{"formula": "low-density amorphous structure of InGaZnO₄ at 4.75 grams per cubic centimetre", "case": "In atom (bonded to 6 O; 3.80 Å from the defect) at an O vacancy holding one H (charge -1; as H on metal; the missing O was bonded to 2 Ga and 1 Zn; nearest metals Zn at 1.7 Å, Ga at 1.7 Å, Ga at 2.9 Å, Ga at 3.5 Å and In at 3.8 Å)", "xc": "DFT (r2SCAN)", "remark": "not checked against measurements; a learned potential made the glass; metals trap two of the electrons, and in HSE06 such forms are almost never as stable as charge +1; without the cell's charged background, about 0.2 eV higher per unit of positive charge; with the core hole its sign may differ", "initial-state In 1s core-level binding energy shift relative to the In average in the defect-free film [eV]": -0.15, "initial-state chemical shift of the In 1s XPS binding energy from the same atom's defect-free value [eV]": -0.02}